Simulation summary

| Formula | Space group | Case | Method | Remark | Result |
|---|---|---|---|---|---|
| SrPbZr3O8 | Cm | - | DFT (PBEsol) | doubtful | harmonic average of the effective mass of holes over crystal directions 1.348 m_0 |
| NaMg2AlSe4 | I-42m, No. 121 | - | DFT (PBEsol) | doubtful | harmonic average of the effective mass of holes over crystal directions 0.529 m_0 |
| Ag4TeO5 | I4/m | (001) surface, 7.8 Å film | hybrid DFT (HSE06) | - | electron affinity (EA) 5.0 eV |
| Ba2AuIn4Ge3 | C222, No. 21 | Bi incorporated on the Ge sublattice (Bi_Ge) (4-fold site), 1 of 9 replaced | HSE03 | - | density of states within about 0.4 eV of the Fermi energy 0.348 states/eV per atom |